When bilayer MoSSe along the AbA BcB → AbA CaC sliding path (bottom layer S-Mo-Se, top layer Se-Mo-S, read upward) (P⊥ = 8 GPa, sites bottom → top, anions uppercase) is calculated with DFT-LDA (remark: not checked against measurements), the formation energy of a shear domain wall within the FK model is 1.978 eV/nm, the tensile-type domain boundary energy (Frenkel-Kontorova) is 3.163 eV/nm and the Frenkel–Kontorova width of a tensile-type domain wall is 2.98 nm.

When a bilayer of HfSSe (S-Hf-Se from the bottom) on HfSSe (Se-Hf-S from the bottom) sliding from AcB CaB to AcB AbC stacking (stacking order: bottom → top, anions: uppercase) is calculated with rev-vdW-DF2 (remark: not checked against measurements; sensitive to the choice of valence shells), the formation energy of a shear domain wall within the FK model is 0.633 eV/nm, the tensile-type domain boundary energy (Frenkel-Kontorova) is 0.994 eV/nm and the Frenkel–Kontorova width of a tensile-type domain wall is 7.29 nm.